DFT (LDA) predicts that UPt2P2 (P4/nmm) has a total magnetic moment per atom of 0.5 μB per atom.